Computed values

Within r2SCAN+rVV10, the calcium indium selenide CaIn2Se4 (space group Cccm) is found to have a ΔE_f of -1.12 eV atom⁻¹.

The (212) surface of Nb3Mo (space group P4/mmm) was studied in r²SCAN, where its surface formation energy equals 2.74 J m⁻².